Simulation summary

MgCu2SiS2Se2 in Fmm2, (110) surface, 8.3 Å film
functional: BEEF-vdW
EA: 4.7 eV